{"compound": "a free-standing (111) film of 5 cation layers cut from rhombohedral (R3) HfO2", "system": "indexed on a 5.1 × 5.1 × 5.1 Å cell, with 2 × (O replaced by NH) on each face per 44 Å² cell, faces named by its polarization as cut", "method": "r2SCAN+rVV10", "remark": "not checked against measurements; the film left that phase as it relaxed, and what it became depends on the search", "excess stress per face along the cell's 7.13 Å edge (positive if tensile) [N/m]": 4.14, "excess stress per face perpendicular to the cell's 7.13 Å edge (positive if tensile) [N/m]": 4.93, "magnitude of the shear excess stress per face along the cell's 7.13 Å edge [N/m]": 0.71}